Simulation summary

formula	space group	method	remark	electrons' part of the Pockels coefficient (r41) [pm/V]	electrons' part of the Pockels coefficient (r63) [pm/V]	electrons' part of the Pockels coefficient (r51) [pm/V]	electrons' part of the Pockels coefficient (r13) [pm/V]
tetragonal Zn2GaPN4	I-4, tetragonal	r2SCAN	signs depend on the cell's orientation	-0.74	-0.73	0.12	0.12